First-principles data

1. Br₆O₂Rb₈ (I4/mmm, tetragonal): r²SCAN+rVV10 crystal density 3.17 g cm⁻³, energy above the convex hull of competing phases 20 meV/atom, E_coh 3.09 eV per atom
2. Ge₂Mn₃Te₆ (P3̄1c, trigonal): DFT-r2SCAN average volume per atom 29 Å^3/atom